According to r2SCAN with HSE06's shift, amorphous Zr0.72Si0.28O2 (remark: a learned potential made the glass) has a theoretical band gap energy by the Tauc method of 5.25 eV and a RI at 633 nm of 1.985.
At the r2SCAN+rVV10 level, amorphous Hf0.57Al0.31Ti0.06Zr0.06O1.845 (remark: a learned potential made the glass) shows a dens. of 7.282 g/cc, a Young's modulus E of 146 GPa, a ⟨CN_cation⟩ of 5.81, an average distance between bonded atoms of 2.030 angstrom and a formation energy per atom of -3.55 eV atom⁻¹.
At the r2SCAN+rVV10 level, amorphous Ti0.43Nb0.29Si0.28O2.145 (remark: a learned potential made the glass) shows a dens. of 3.631 g/cc, a Young's modulus E of 85.5 GPa, a ⟨CN_cation⟩ of 5.07, an average distance between bonded atoms of 1.864 angstrom and a formation energy per atom of -3.04 eV atom⁻¹.
At the r2SCAN meta-GGA level, amorphous Si–C–H (46 at.% Si, 24 at.% C and 30 at.% H, ρ = 1.954 g/cm³) (remark: a learned potential made the glass) shows a static relative permittivity ε_r of 9.14.